Task: estimate the HSE06 result for rock-salt YbS (space group Fm-3m) (on the r2SCAN structure).
Answer: theoretical lowest direct bandgap 0.88 eV

Q: What does B3LYP give for rock-salt GdAs?
A: The theoretical lowest direct bandgap is 1.21 eV.